First-principles data

CrPd₁₄Te [No. 123], neutral Pd vacancy (V_{Pd}) (site 4 of 5), cell size N_atoms = 32; OFR2 (remark: doubtful); net spin magnetisation per cell 5.516 μB
Al4CN2O [I-42m], neutral C-on-N antisite, 40-atom cell; r2SCAN; net spin magnetisation per cell 1 μB; maximum local spin moment 0.333 μB
wolframite-type NiMoO₄, substitutional Be impurity at the Ni site (Be_{Ni}), 1/4 substitution; GAM (remark: not the ground state); net spin magnetisation per cell 6 μB; maximum local spin moment 1.525 μB
Mn₂Fe₃Ga₃ [No. 47], neutral C interstitial (Cᵢ), cell size N_atoms = 32; r2SCAN (remark: doubtful); net spin magnetisation per cell 53.23 μB
Ba2SrCaTe4 [P2/m], As substituting for Te (next to 3 Ba, 2 Ca and 1 Sr), 6.25% As; optPBE-vdW; net spin magnetisation per cell 0.997 μB; maximum local spin moment 0.282 μB
CdNiC2O6 [R-3], Co substituting for Ni, 1 in 7; r2SCAN; net spin magnetisation per cell 15 μB; maximum local spin moment 2.663 μB
CuBC₄N₄ [No. 215], substitutional Pb impurity at the Cu site (Pb_{Cu}), 1/4 substitution; r2SCAN; net spin magnetisation per cell 1 μB; maximum local spin moment 0.188 μB
MgScInS4 [Imma], Cr substituting for Sc, 1 in 4; OFR2; net spin magnetisation per cell 2.999 μB; maximum local spin moment 2.907 μB
MgCd₃O₄ [No. 65], neutral Mg vacancy (V_{Mg}), cell size N_atoms = 32; LDA (remark: doubtful); net spin magnetisation per cell 0.000 μB
K2NiF4-type Ba₂SnO₄, substitutional Mo impurity at the Sn site (Mo_{Sn}), 1/5 substitution; PBEsol+U; net spin magnetisation per cell 2.001 μB; maximum local spin moment 1.798 μB
Pb₃SnS₄ [No. 38], neutral S-on-Pb antisite (S_{Pb}) (site 1 of 2), cell size N_atoms = 24; r2SCAN+rVV10; net spin magnetisation per cell 1.998 μB; maximum local spin moment 0.623 μB
delafossite ScCuO2 [R-3m], Ta substituting for Sc, 1 in 7; vdW-DF-C09 (remark: doubtful); net spin magnetisation per cell 0.446 μB; maximum local spin moment 0.344 μB
wolframite-type ScTaO₄, substitutional Ag impurity at the Sc site (Ag_{Sc}), 1/4 substitution; PBEsol; net spin magnetisation per cell 1.996 μB; maximum local spin moment 0.750 μB
Al₃B₂As₅ [No. 8], neutral As vacancy (V_{As}) (next to 1 B), cell size N_atoms = 30; vdW-DF-cx; net spin magnetisation per cell 0.982 μB; maximum local spin moment 0.265 μB
CaAg₂C₂O₆ [No. 148], substitutional Pb impurity at the Ag site (Pb_{Ag}), 1/8 substitution; PBEsol; net spin magnetisation per cell 0.999 μB; maximum local spin moment 0.143 μB
SrIn₂N₂ [No. 194], neutral In vacancy (V_{In}), cell size N_atoms = 40; r2SCAN; net spin magnetisation per cell 1 μB; maximum local spin moment 0.331 μB
NaBaHgBi [No. 216], neutral Na-on-Hg antisite (Na_{Hg}), cell size N_atoms = 32; AM05 (remark: doubtful); net spin magnetisation per cell 0.001 μB; maximum local spin moment 0.000 μB
hexagonal LaH₃O₃, neutral Li interstitial (Liᵢ), cell size N_atoms = 28; TASK; net spin magnetisation per cell 1.001 μB; maximum local spin moment 0.035 μB
MgPb₂S₂Se [No. 139], substitutional Sb impurity at the Se site (Sb_{Se}), 1/5 substitution; HSE06 (remark: doubtful); net spin magnetisation per cell 1 μB
monoclinic MgWO₄, substitutional P impurity at the O site (P_{O}) (next to 1 W), 1/16 substitution; r2SCAN+rVV10; net spin magnetisation per cell 1 μB; maximum local spin moment 0.367 μB
β-MgMoO₄, substitutional Pd impurity at the Mg site (Pd_{Mg}) (site 1 of 2), 1/4 substitution; r2SCAN+rVV10; net spin magnetisation per cell 2 μB; maximum local spin moment 1.336 μB
MnAl [No. 221], substitutional As impurity at the Al site (As_{Al}), 1/16 substitution; HSEsol (remark: doubtful); net spin magnetisation per cell 57.35 μB
HfZrS2Se2 [P2/m], Bi substituting for Se (next to 3 Zr), 1 in 8; rVV10 (remark: doubtful); net spin magnetisation per cell 0.109 μB; maximum local spin moment 0.034 μB
Ba3Mn2CoO9 [R3m], neutral Ba vacancy (site 2 of 3), 30-atom cell; PBEsol (remark: doubtful: the smearing may have much effect on the result); net spin magnetisation per cell 3.842 μB
BiNiF6 [R-3], Ge substituting for Bi, 1 in 4; PBEsol (remark: doubtful); net spin magnetisation per cell 5 μB
MgV2O6 [C2/m], Sn substituting for V, 1 in 12; MS1; net spin magnetisation per cell 1 μB; maximum local spin moment 0.650 μB
orthorhombic LaGaO₃, substitutional C impurity at the O site (C_{O}) (site 1 of 2), 1/24 substitution; PBEsol+D3(BJ); net spin magnetisation per cell 2 μB; maximum local spin moment 1.444 μB
RbCN5O2 [P1], Ba substituting for Rb, 1 in 4; AM05; net spin magnetisation per cell 0.999 μB; maximum local spin moment 0.197 μB
LiBiZr₂O₆ [No. 146], substitutional F impurity at the O site (F_{O}) (site 2 of 2), 8.33% F-doped; mBJ; net spin magnetisation per cell 1 μB; maximum local spin moment 0.580 μB
Zn3SSeTe [C2], Ga substituting for Zn (next to 2 S and 2 Se), 1 in 15; PBEsol (remark: doubtful: it relaxed to a cell whose proportions differ from the given one's by over 8%); net spin magnetisation per cell 0.776 μB; maximum local spin moment 0.192 μB
ilmenite LiNbO₃, substitutional K impurity at the Nb site (K_{Nb}), 1/8 substitution; TASK; net spin magnetisation per cell 1.998 μB; maximum local spin moment 0.397 μB
1T-SnSe₂, substitutional vanadium impurity at the Sn site, 25% V-doped; r2SCAN+D3(BJ) (remark: doubtful: the moment doesn't fit the electron count, so bands are partly filled on this k-mesh); net spin magnetisation per cell 1.594 μB; maximum local spin moment 1.631 μB